## amorphous SiO2 film surface with an areal OH density of 4.1/nm², reaction O-H* + MoOCl4 → O-MoCl4(OH)*, simulation cell cross-section 1.45 nm²
r2SCAN+rVV10 results
remark: not checked against measurements; one patch of a glass that a learned potential made; the product is barely a minimum; the slab has a lower form
reaction energy (from the separated reactants to the adsorbed products): -0.13 eV